Simulation summary

We ran DFT-PBEsol on Al2AuYZn [No. 107] and found that its calculated VBM–CBM gap is 0.00 eV.
We ran PET-OMAD-S (machine-learned potential) on HgAl2Se2 [R-3m] (remark: doubtful: it relaxed to a cell whose proportions differ from the given one's by over 8%) and found that its bulk elastic modulus is 21 GPa.